Calculated properties

Crystal; Symmetry; Functional; Remark; SF, summed over both spins [Å⁻²]; vF (Fermi-surface average) [×10⁵ m/s]; Electronic density of states at the Fermi energy, N(EF) [states/(eV atom)]
cubic Pt7Cu; Fm-3m, no. 225; hybrid DFT (HSE06); "not checked against measurements; this method has a lower state, which isn't used"; 54.8; 6.74; 0.990